Simulation summary

crystal  symmetry  functional  formation energy from the elements [eV atom⁻¹]  measured
Al3MgSiP5  No. 1  r2SCAN meta-GGA  -0.65  -
W2LiO4I2Br3  No. 15  r2SCAN+rVV10  -1.47  -
GaZnGeN3  No. 21  r2SCAN meta-GGA  -0.41  -
HgLi2Te2  No. 43  r2SCAN+rVV10  -0.70  -
Ti3V2O11  C2/c  r2SCAN+U  -2.83  -
LuS2  No. 71  r2SCAN meta-GGA  -1.87  -
AlSrSiN3  No. 9  r2SCAN+rVV10  -1.53  -
PrHf2F11  Ibam  r2SCAN meta-GGA  -4.21  -
MoO3  No. 26  r2SCAN+U  -1.89  MoO3 (orthorhombic MoO3 type, Pnma): formation enthalpy = -180.3 kcal/mol (298 K)
V2Ti5O13  No. 2  r2SCANh  -3.22  -
Re2TlKO8  No. 4  r2SCAN meta-GGA  -1.83  -
In2ScS4  No. 12  r2SCAN+rVV10  -1.20  -
ordered GaSb0.5As0.5  No. 31  r2SCAN+rVV10  -0.30  -
Ti3Po2O10  No. 60  r2SCAN meta-GGA  -2.42  -
SiC3  No. 186  r2SCAN meta-GGA  0.56  -
Hf2NiS4  No. 8  r2SCAN meta-GGA  -1.55  -
AgGeO5As  No. 33  r2SCAN+rVV10  -1.32  -
Sn3GaInMg3Sb8  No. 81  r2SCAN meta-GGA  -0.21  -
Ni6Zr7S14  P3  r2SCAN meta-GGA  -1.43  -
RhCoFe2  No. 123  r2SCAN meta-GGA  -0.21  -
MoIn6O12  No. 148  r2SCAN meta-GGA  -1.83  -
BiAl3In2Sb4  No. 160  HSE06+D3  -0.09  -
Pd3NiO6  No. 55  r2SCAN+U  -0.75  -
AgK4PO4  No. 11  r2SCAN meta-GGA  -1.86  -